DFT results

We ran r²SCAN+SOC on AlAuV$_{4}$C$_{2}$ (P$\bar{6}$m2, No. 187) (remark: doubtful: it includes the strain energy of another functional's geometry) and found that its E$_{f}$ is -0.55 eV atom⁻¹.